DFT results

## Gd2NiSi2 [C2/m]
DFT (PBE) results
magnetic moment per atom: 2.9 μB per atom

## NO2 [P-3m1]
r2SCAN+rVV10 results
magnetic moment per atom: 0.0 μB per atom

## ThGeTe [I4/mmm]
DFT (PBE) results
magnetic moment per atom: 0.0 μB per atom

## VMg2N3 [Cmc2_1], start: r²SCAN
G0W0@r2SCAN results
minimum direct G0W0 band gap (r2SCAN starting point): 3.68 eV
r2SCAN-based G0W0 direct–fundamental gap difference: 0.39 eV

## Hf2Ni2Sn [P63/mmc]
DFT (r2SCAN) results
magnetic moment per atom: 0.0 μB per atom

## RhPdTe2I2 [C2/m]
hybrid DFT (HSE06) results
calculated Eg^dir: 0.66 eV

## Li4GeO4 [P-42_1c]
DFT (r2SCAN) results
mass density: 3.29 g/cm^3
decomposition energy ΔEd (compound minus competing phases): 80 meV atom⁻¹
cohesive energy: 4.46 eV per atom

## ScTiCu4 [F-43m]
DFT (r2SCAN) results
E_f: -0.1 eV per atom

## In2ZnPtMg2 [F222]
DFT (PBE) results
E_f: -0.3 eV per atom

## AlNiYSi [Cmc2_1]
DFT (r2SCAN) results
mass density: 5.00 g/cm^3
decomposition energy ΔEd (compound minus competing phases): 76 meV atom⁻¹
cohesive energy: 4.98 eV per atom
total DOS at the Fermi energy: 0.30 per eV per atom

## KMn2F6 [Fd-3m]
DFT (PBE) results
calculated bandgap: 0.0 eV

## AlV2O4 [I41/amd], double counting: following, kelvin: 600
PBEsol+DMFT at 600 K results
proportion of states on the magnetic ions at the poorer edge of the DMFT band gap, defined as 0 if the gap is absent or set by a broad band: 0.0 %